DFT results

B2MoP4 in P63mc was studied in r²SCAN, where its decomposition energy (negative if stable) equals 35 meV/atom.